Formula	System	Functional	Remark	Projected weight of the lowest-energy conduction band state on layer 1 from the bottom [%]	Projected weight of the lowest-energy conduction band state on layer 2 from the bottom [%]	Projected weight of the lowest-energy conduction band state on layer 3 from the bottom [%]	Projected weight of the lowest-energy conduction band state on layer 4 from the bottom [%]
4-layer stack of BN in Ab Ca Ab Bc stacking	sites lettered from the bottom, anions in capitals	HSE06 on r2SCAN+rVV10 geometries	not checked against measurements	6	22	39	33